Simulation summary

Task: estimate the r2SCAN+rVV10 result for ZrO₂ in the tetragonal P42/nmc structure with Bi replacing 18.8% of the cations, charge-balanced by vacancies on 4.69% of the O sites (stress-free, Zr₂₆Bi₆O₆₁ SQS supercell, one configuration) (remark: not checked against measurements).
Answer: computed bandgap energy (counting any defect levels) 3.3 eV

Q: What does r2SCAN+rVV10 give for the reaction [C2H5O]* + Ru(tmm)(CO)3 → [C2H5O]Ru(tmm)(CO)2* + CO (Ru(tmm)(CO)3 = tricarbonyl(trimethylenemethane)ruthenium) at a full inhibitor layer of ethanol (bound by EtOH + OH* → C2H5O* + H2O; 4.1 per nm²) on amorphous TiO₂ film surface with an areal OH density of 4.1/nm² (lateral cell area: 1.46 nm²) (remark: an unconfirmed saddle; one patch of a glass that a learned potential made)?
A: The r‡(Ru–O) for the reacting atoms is 2.60 Å and the r‡(Ru–C) for the reacting atoms is 2.69 Å.

Task: estimate the DFT-r2SCAN result for polar orthorhombic (space group No. 29) Hf₀.₅Zr₀.₅O₂ co-substituted with La (6.25% of cation sites) and Ga (6.25% of cation sites) plus compensating O-site vacancies (3.12% of O sites) (at zero stress, single quasirandom Hf₁₄Zr₁₄La₂Ga₂O₆₂ supercell without domain walls, tensor axes: 1 long axis, 3 along P (P = 0 in fluorite)) (remark: not checked against measurements).
Answer: stiffness coefficient C11 320 GPa, stiffness coefficient C22 337 GPa, stiffness coefficient C33 354 GPa, stiffness coefficient C23 121 GPa, stiffness coefficient C13 104 GPa and stiffness coefficient C12 125 GPa

Q: What does optB88-vdW//rev-vdW-DF2 give for the reaction Ru(cyclo[C(CHCH3)CHCHCHCH])(EtCp)* → Ru(EtCp)* + cyclo[C(CHCH3)CHCHCHCH]* on Ru/Si-terminated CsCl-type RuSi(110) (remark: this method puts whole depositions too far uphill)?
A: The ΔE of reaction with adsorbates at infinite separation is -0.84 eV.

Task: estimate the HSE06 ΔSCF on r2SCAN geometries result for an In atom (neighbours O at 2.15, 2.15, 2.17, 2.21, 2.22 and 2.44 Å; nearest metal In at 3.24 Å; 2.68 Å from the defect) at interstitial H (charge +1; as a hydroxyl; nearest metals Zn at 2.3 Å, In at 2.6 Å, In at 2.7 Å, In at 2.7 Å and Zn at 3.0 Å) in amorphous oxide with a metal composition of In:Ga:Zn = 5:1:3 (remark: not checked against measurements; a learned potential made the glass; without the cell's charged background, about 0.2 eV higher per unit of positive charge).
Answer: XPS chemical shift ΔE_b of the In 3d level relative to its mean in the defect-free film 0.27 eV

Task: estimate the HSE06-D3//r2SCAN+rVV10 result for CH₂ on a Si(100)-(2×1) slab whose dimer atoms each carry one H (coverage 0.85 × 10¹⁴ cm⁻², molecular state) (remark: not checked against measurements; at best metastable, as a reacted form is lower in r2SCAN+rVV10; a bond of the surface opens).
Answer: adsorption energy E_ads (negative = exothermic) -1.68 eV

Task: estimate the a collision-limit estimate on ωB97M(2)//PBE0-D3(BJ) result for the gas-phase reaction Ta(O)Et3 → Ta(O)Et2 + Et (remark: not checked against measurements).
Answer: upper limit of log10 k∞ (k∞ in s⁻¹) at 200 °C -15.3, upper limit of log10 k∞ (k∞ in s⁻¹) at 300 °C -9.3 and upper limit of log10 k∞ (k∞ in s⁻¹) at 400 °C -5.0

Task: estimate the transition-state theory on r2SCAN+rVV10 result for the reaction C6H9* + H2 → hexyne + H* at a full inhibitor layer of 3-hexyne (bound by hexyne → C6H9* + ½ H2; 3.4 per nm²) on clean W(110) (cell footprint 1.48 nm², gas pressure set to 10 Pa) (remark: this method missed its lab check on layers' densities and losses; a barrierless path may exist; a higher saddle may lie on the way; the loss may only thin the layer; the saddle may be that of another motion).
Answer: log10(net TOF / s⁻¹) at 150 °C, without competing reactions -31.4, log10(net TOF / s⁻¹) at 250 °C, without competing reactions -21.5, log10(net TOF / s⁻¹) at 350 °C, without competing reactions -15.0 and log10(net TOF / s⁻¹) at 450 °C, without competing reactions -11.3

Q: What does rev-vdW-DF2//r2SCAN+rVV10 give for Ir(111) + 11.8 Br/nm² (adsorbed on the bare surface) (lateral cell area of 0.76 nm²) (remark: a rebuilt layer, which a real surface needn't reach; r2SCAN+rVV10 missed its lab check on level shifts)?
A: The WF is 6.25 eV and the work-function difference, modified minus unmodified surface is 0.48 eV.

Task: estimate the DFT-HSE06 result for an In_Ge center in rutile germanium oxide (space group P4₂/mnm, No. 136) (remark: not checked against measurements).
Answer: zero-phonon transition energy for electron capture by the q = 0 defect 3.58 eV, lattice reorganization energy λ (e⁻ capture, initial q = 0) 1.23 eV, mean phonon energy of the q → q − 1 electron-capture transition with q = 0 62 meV, lower-bound estimate of the Huang–Rhys parameter S for electron trapping in charge state 0 19.7, classical activation energy for non-radiative electron capture by a centre of charge 0 1.13 eV and photoluminescence peak energy for radiative recombination of a conduction-band electron with the defect in charge state 0 2.35 eV

Task: estimate the DFT-HSE06 result for Ti6Ge5 (space group Ibam) (r2SCAN structure, axes c < a < b).
Answer: v_F (Fermi-surface average) 2.30 ×10⁵ m/s

Task: estimate the DFT-r2SCAN result for HfCuSi₂ (space group P4/nmm, No. 129) (cell and coordinates from the r²SCAN meta-GGA).
Answer: v_F (Fermi-surface average) 6.24 ×10⁵ m/s

Q: What does ωB97X-D3(BJ) give for gaseous Fe(CO)3(NCMe)⁻ (doublet, anion of: (acetonitrile)tricarbonyliron)?
A: The minimum center–ligand bond length r(Fe–C) is 1.763 Å, the longest Fe–C distance from the central atom to a ligand is 1.774 Å, the distance between Fe and N is 1.916 Å, the smallest angle subtended at iron by two bonded carbon atoms is 98 °, the largest ∠C–Fe–C is 114 ° and the smallest ∠(C–Fe–N) is 107 °.

Q: What does rev-vdW-DF2//r2SCAN+rVV10 give for the reaction [C4H9S]* + Ru(EtCp)2 → EtCp* + [C4H9S]Ru(EtCp) (Ru(EtCp)2 = bis(ethylcyclopentadienyl)ruthenium) at a full inhibitor layer of butanethiol (bound by BuSH + OH* → C4H9S* + H2O; 5.7 per nm²) on native cobalt oxide, modelled as wurtzite CoO(0001) with 5.7 bridging OH/nm² (lateral cell area: 1.40 nm²) (remark: not checked against measurements; a structure isn't fully relaxed; from a constrained structure, not a true saddle; this method nearly closes the oxide's gap)?
A: The E_TS relative to the separated reactants is 9.42 eV and the E_a from the adsorbed state is 9.87 eV.

Task: estimate the optB88-vdW//rev-vdW-DF2 result for Ti(CH3CH(CH3)O)3(CH3C(CH3)O) adsorbed on Si-terminated C49-TiSi2(021) (axes a < c < b) (remark: the same calculation in rev-vdW-DF2 missed its lab check).
Answer: energy of formation from Ti(s), CH₄(g), H₂O(g) and H₂(g) 1.81 eV

Q: What does r2SCAN ΔSCF on r2SCAN+rVV10 geometries give for a C atom (in CH3; bonded to 3 H, and to Al of the surface) of reacted AlMe2Cl (split into CH3AlCl (on Al and N) and CH3 (on Al)) on pristine AlN (10-10) facet (adsorbate coverage of 1.08 per nm²) (remark: not checked against measurements; other products may be lower)?
A: The C 1s XPS chemical shift vs. gas-phase Al(CH3)2Cl (its C bonded to 3 H and Al) is -2.43 eV, the initial-state part of the C 1s shift (relative to C bonded to 3 H and Al in gaseous AlMe2Cl) is -1.04 eV and the final-state (screening) part of the C 1s shift (relative to C bonded to 3 H and Al in gaseous AlMe2Cl) is -1.39 eV.